Task: estimate the PBE result for CoAuCu2Sn4 (space group P3m1) (-3% uniaxial strain along [11-20], other dimensions held).
Answer: theoretical E_gap 0.0 eV

Task: estimate the HSE06@PBE result for InGaAlP₃ (space group P3m1) ((101̄0) biaxial strain, ε = -1%).
Answer: theoretical Eg (direct) 1.887 eV

Task: estimate the PBEsol result for ScTaIn₂As₂ (space group F222) ((001) biaxial strain, ε = +0.75%).
Answer: atomic volume 19 Å³/atom

Task: estimate the PBE result for BaMgTa₂N₄ (space group I4̄m2).
Answer: atomic volume 14 Å³/atom

Q: What does r²SCAN give for Ti₃CN₂ (space group C2/m) (ordered Immm structure)?
A: The D_calc is 5.225 g/cc and the average distance from each atom to its closest neighbor is 2.125 Å.

Task: estimate the HSE06 result for an isolated sheet of ZrSnS₄ (using the ZrSnSe₄ cell parameters).
Answer: ionization potential (IP) 7.4 eV

Q: What does PBE+U give for Ca2CoGe2O7 (space group P-421m)?
A: The atomic volume is 14 Å³/atom.

Q: What does LDA give for ordered Ge₀.₇₅Si₀.₂₅ (space group P3̄m1) ((112̄0) biaxial strain, ε = +1%)?
A: The atomic volume is 22 Å³/atom.

Q: What does PBE+U give for EuRhAl₄ (space group Pmma)?
A: The cell parameter a is 7.878 Å, the unit cell dimension b is 4.129 Å and the unit-cell edge length c is 7.132 Å.

Task: estimate the r2SCAN+D3(BJ) result for W₂MoReS₈ (space group P6̄m2) (+4.5% shear, axes [11̄00] and [112̄0]).
Answer: average DOS within approximately ±0.4 eV of the Fermi level 0.285 states/eV per atom, E(ε) − E(0) 7.392 meV per atom and τ 2.970 GPa

Q: What does PBE give for ruthenium monosilicide (space group P6₃/mmc)?
A: The atomic volume is 14 Å³/atom.

Task: estimate the PBEsol result for SnGeBi₂Te₅ (space group Cm) (+3.6% axial strain in the [100] direction).
Answer: atomic volume 33 Å³/atom